Simulation summary

In on Cd's site in Cu2CdGeTe2Se2 in Fmm2 was studied in r²SCAN+rVV10 with HSE06 band edges, where its (0/+) defect level above the top of the valence band equals 0.59 eV and its (0/+) defect level below the bottom of the conduction band equals 0.02 eV. The $\mathrm{Zr_{In}}$–$\mathrm{Sn_{In}}$ pair in bixbyite In$_2$O$_3$ was studied in PBE0, where its binding energy for $\mathrm{Sn_{In}}^{+}$ + $\mathrm{Zr_{In}}^{+}$ -> ($\mathrm{Sn_{In}}$–$\mathrm{Zr_{In}}$)$^{2+}$ (> 0 is attractive) equals -0.32 eV. Within r²SCAN+rVV10 with HSE06 band edges, a $\mathrm{V_{N}}$ center in C$_{10}$H$_{14}$N$_8$O$_4$S$_2$ in No. 14 (4e (0.04, 0.16, 0.6), μ$_i$ from equilibrium with the host's decomposition phases) (remark: further charges may be stable) is found to have a defect formation energy ΔH$_D$,q (q = +1, E$_F$ = E$_V$) of 1.24 eV, a defect formation energy ΔH$_D$,q (q = 0, E$_F$ = E$_V$) of 2.75 eV and a defect formation energy ΔH$_D$,q (q = -1, E$_F$ = E$_V$) of 5.38 eV. the (010) RuRb$_2$O$_4$ surface in No. 62 (outermost layer O, subsurface Rb$_2$RuO$_2$) was studied in r²SCAN, where its occupied surface-state energy relative to the VBM equals 0.29 eV and its average surface stress (f$_{xx}$ + f$_{yy}$)/2 (positive in tension) equals -0.1 N/m. the (110) ordered Ba$_{0.5}$Ca$_{0.5}$CoF$_4$ surface in No. 2 (outermost layer 2 F, subsurface F) was studied in r²SCAN+U, where its occupied surface-state energy relative to the VBM equals 0.22 eV and its average surface stress (f$_{xx}$ + f$_{yy}$)/2 (positive in tension) equals 1.1 N/m. the (010) ordered Sb$_2$Se$_{1.5}$S$_{1.5}$ surface in No. 26 (outermost layer S, subsurface Sb, Se, Se and Sb, from the bulk band edges) was studied in HSE06, where its E$_{vac}$ − E$_{VBM}$ equals 6.2 eV. Within r²SCAN, the (001) Al$_4$Cr$_3$ surface in No. 139 (outermost layer Al, subsurface Cr and Cr and, on the other side, outermost layer Al, subsurface Cr and Al) is found to have a γ$_{avg}$ of 1.23 J/m² and an average tensile surface stress (τ$_{11}$ + τ$_{22}$)/2 of 1.7 N/m. The (0001) surface of Sr2Bi2Se5 in P-3m1 (ending in Se over Bi) was studied in r²SCAN+rVV10, where its cleavage energy per unit area equals 18.4 meV/Å² and its average surface stress (f$_{xx}$ + f$_{yy}$)/2 (positive in tension) equals 0.2 N/m. Within HSE06, a $\mathrm{F_{Se}}$ center in SiSe$_2$ in No. 140 is found to have a (0/+) defect level above the top of the valence band of 0.70 eV, a (0/+) defect level below the bottom of the conduction band of 1.80 eV, a (-/0) defect level above the top of the valence band of 1.80 eV and a (-/0) defect level below the bottom of the conduction band of 0.71 eV. Within HSE06, the $\mathrm{V_{O}}$–$\mathrm{Zn_{Cu}}$ pair in cuprite (Cu$_2$O) is found to have a net spin moment at charge +1 of 0 μB, a net spin moment at charge 0 of 1 μB and a net spin moment at charge -1 of 0 μB. Within r²SCAN with HSE06 band edges, a $\mathrm{Ba_{Bi}}$ center in BiBaBS$_4$ in No. 12 is found to have a (-/+) defect level above the top of the valence band of 0.93 eV and a (-/+) defect level below the bottom of the conduction band of 1.85 eV. Within r²SCAN, the (001) surface of RbCrO3Cl in P21/c (ending in O over RbCrCl) is found to have a surface energy per unit area of 0.1 J/m². the (100) PtRh$_2$Zr surface in No. 123 (outermost layer a half-occupied layer of RhPt, subsurface ZrRh) was studied in r²SCAN, where its average surface stress (f$_{xx}$ + f$_{yy}$)/2 (positive in tension) equals 1.5 N/m. A $\mathrm{F_{Se}}$ center in ordered AgInSe$_{0.5}$S$_{1.5}$ in No. 5 was studied in r²SCAN+rVV10 with HSE06 band edges, where its (0/+) defect level above the top of the valence band equals 1.33 eV, its (0/+) defect level below the bottom of the conduction band equals 0.02 eV, its (-/0) defect level above the top of the valence band equals 1.33 eV and its (-/0) defect level below the bottom of the conduction band equals 0.02 eV. Cl on O's site in Sr2Al2O5 in Ima2 (site 8c at 0.14 0.05 0.49) was studied in HSE06, where its (0/+) defect level above the top of the valence band equals 4.08 eV, its (0/+) defect level below the bottom of the conduction band equals 0.49 eV, its (-/0) defect level above the top of the valence band equals 4.13 eV and its (-/0) defect level below the bottom of the conduction band equals 0.44 eV. A $\mathrm{N_{O}}$ center in SnI$_4$O$_{12}$ in No. 2 (2i Wyckoff site with reduced coordinates (0.21, 0.06, 0.2)) was studied in r²SCAN+rVV10 with HSE06 band edges, where its number of unpaired electrons per defect of charge +3 equals 0.00, its number of unpaired electrons per defect of charge +2 equals 1, its number of unpaired electrons per defect of charge +1 equals 0.00, its number of unpaired electrons per defect of charge 0 equals 1 and its number of unpaired electrons per defect of charge -1 equals 0.00.